| Formula | Symmetry | System | Functional | Result |
|---|---|---|---|---|
| tetragonal Pb2RuFeNb2Li2 | P-4m2 | (1,1) superlattice | SevenNet-0+D3(BJ) (machine-learned potential) | shear modulus (Hill average) 28.81 GPa; Young's modulus (Hill average) 80.93 GPa; Poisson's ratio (Hill average) 0.404; longitudinal speed of sound in a polycrystal 4.159 km/s; transverse speed of sound in a polycrystal 1.666 km/s; elastic Debye temperature 225.7 K |
| Fe3Pd4Ni | I4/mmm | - | EAM (force field) | shear modulus (Hill average) 51.95 GPa; Young's modulus (Hill average) 141.6 GPa; elastic constant C11 217.8 GPa; elastic constant C12 146.9 GPa; elastic constant C13 156.7 GPa; elastic constant C33 193.5 GPa |
| tetragonal Ga2WNb2Ta | P4mm | (1,1) superlattice | PET-OMat-S (machine-learned potential) | shear modulus (Hill average) 84.24 GPa; Young's modulus (Hill average) 217.9 GPa; Poisson's ratio (Hill average) 0.293; longitudinal speed of sound in a polycrystal 5.064 km/s; transverse speed of sound in a polycrystal 2.739 km/s; elastic Debye temperature 353.9 K |
| LaCuHgAu | C2/m | 2 + 2 superlattice | PET-MAD-S 1.6 (machine-learned potential) | shear modulus (Hill average) 16.85 GPa; Young's modulus (Hill average) 46.88 GPa; Poisson's ratio (Hill average) 0.391; longitudinal speed of sound in a polycrystal 2.913 km/s; transverse speed of sound in a polycrystal 1.231 km/s; elastic Debye temperature 147.0 K |
| monoclinic FeZnNa2F6 | C2/m | (1,1) superlattice | MACE-MPA-0 (machine-learned potential) | shear modulus (Hill average) 19.84 GPa; Young's modulus (Hill average) 52.93 GPa; highest zone-centre vibration of the computed cell 412.3 cm⁻¹; Poisson's ratio (Hill average) 0.334; longitudinal speed of sound in a polycrystal 4.614 km/s; transverse speed of sound in a polycrystal 2.305 km/s |
| tetragonal CoIrGe | P4/nmm | - | PET-OMat-S (machine-learned potential) | shear modulus (Hill average) 28.84 GPa; Young's modulus (Hill average) 82.75 GPa; elastic constant C11 287.6 GPa; elastic constant C12 166.4 GPa; elastic constant C13 159.9 GPa; elastic constant C33 356.2 GPa |
| hexagonal Zn2Rb2AsP | P-6m2 | (1,1) superlattice | PET-MAD-S 1.6+D3(BJ) (machine-learned potential) | shear modulus (Hill average) 28.17 GPa; Young's modulus (Hill average) 68.11 GPa; highest zone-centre vibration of the computed cell 290.4 cm⁻¹; Poisson's ratio (Hill average) 0.209; longitudinal speed of sound in a polycrystal 4.237 km/s; transverse speed of sound in a polycrystal 2.570 km/s |